DFT results

PBEsol gives ZrTiO4 (space group Pmmm) (+1.2% uniaxial strain along [010]) a reciprocal of the direction-averaged inverse hole effective mass of 2.409 m0, an E(ε) − E(0) of 1.788 meV/atom and a σ_uniaxial (tensile > 0) of 4.453 GPa.

DD-r²SCANH predicts that C4H9PO4S (space group Pc, no. 7) has a computed E_gap of 7.49 eV.